Calculations on AlLiO2 [No. 62] (compare: structure) with LDA against the same structure relaxed again yield a LDA energy above the lower-energy polymorph in the trial report of 33 meV/atom.
With LDA against the same structure relaxed again, we obtain for ordered Hf0.5Zr0.5N [No. 166] (compare: structure) a LDA energy above the lower-energy polymorph in the trial report of 25 meV/atom.